DFT results

| compound | space group | functional | remark | result |
|---|---|---|---|---|
| Ba2CeTiO6 | No. 225 | HSE06 | - | ν of the strongest IR band at the HSE06 level 153 cm^-1; HSE06 IIR of the most intense line 7055 km/mol per formula unit; HSE06 total integrated infrared absorption intensity per unit volume 112.60 km/mol per Å³; strongest IR line intensity normalized to the sum of all IR intensities, calculated with HSE06 43 %; highest Γ-point phonon frequency without LO–TO splitting (HSE06) 780 cm^-1 |
| ScAlO3 | No. 12 | HSE06 | with a line 90% as strong at 646 cm⁻¹ | ν of the strongest IR band at the HSE06 level 453 cm^-1 |